Q: What does r2SCAN+rVV10 give for non-polar orthorhombic (Pbcn) Hf0.75Zr0.25O2 with Sc on 6.25% of the cation sites and compensating vacancies on 1.56% of the O sites (stress-free, one quasi-random Hf23Zr7Sc2O63 cell)?
A: The cell volume divided by the number of cation sites is 36.34 Å³.